Simulation summary

[r²SCAN] AgIn5 in P4/mmm, (110) surface, 4.6 Å film: surface energy = 0.53 J/m2
[SevenNet-l3i5 (machine-learned potential)] Ir5InGa4 in P4/mmm, (110) surface, 4.2 Å film: surface energy = 1.38 J/m2
[PBEsol] Al2Pt5Y in I4/mmm, No. 139, (1 0 0) facet, slab thickness = 10.2 Å: surface energy = 1.93 J/m2
[r²SCAN] La2RhAs2 in P63/mmc, (11-20) surface, 6.4 Å film: surface energy = 1.23 J/m2
[LDA] RuIr2Co in P4/mmm, (110) surface, 7.5 Å film (remark: doubtful: it includes the strain energy of another functional's geometry): surface energy = 3.44 J/m2
[PET-MAD-S 1.6 (machine-learned potential)] PdSrP in P6_3/mmc, No. 194, (11-20) facet, slab thickness = 6.1 Å: surface energy = 1.10 J/m2
[r²SCAN] Ca3RhCu in Pmmn, (001) surface, 12.9 Å film: surface energy = 0.64 J/m2
[SOGGA] RbMgAgTe2 in I-4m2, (100) surface, 9.0 Å film (remark: doubtful: the cells may differ in a second way, such as a distortion that only some of them made, so their differences needn't come from the stated change): surface energy = 0.39 J/m2
[r2SCAN-L] CuIrMg4 in P4/mmm, No. 123, (1 1 0) facet, slab thickness = 9.1 Å (remark: doubtful: it includes the strain energy of another functional's geometry): surface energy = 1.21 J/m2
[PET-MAD-S 1.6 (machine-learned potential)] Pt2AuTe3 in P-3m1, (0001) surface, 5.1 Å film: surface energy = 0.24 J/m2
[PBEsol] YSc4N5 in I4/m, (100) surface, 14.4 Å film: surface energy = 1.70 J/m2
[EAM (force field)] Al2Co3Mo in P4/mmm, No. 123, (1 1 0) facet, slab thickness = 5.8 Å: surface energy = 1.65 J/m2
[r²SCAN] Al3InP2Sb2 in R3m, No. 160, (11-20) facet, slab thickness = 8.4 Å: surface energy = 0.62 J/m2
[r²SCAN] IrV9 in C2/m, No. 12, (1 0 0) facet, slab thickness = 12.0 Å (remark: doubtful: it includes the strain energy of another functional's geometry): surface energy = 3.42 J/m2
[HSEsol] AlYMg in P6_3/mmc, No. 194, (10-10) facet, slab thickness = 17.4 Å (remark: doubtful: it includes the strain energy of another functional's geometry): surface energy = 1.61 J/m2
[vdW-DF] VTaC2 in C2/m, (100) surface, 12.9 Å film (remark: doubtful: it includes the strain energy of another functional's geometry): surface energy = 1.35 J/m2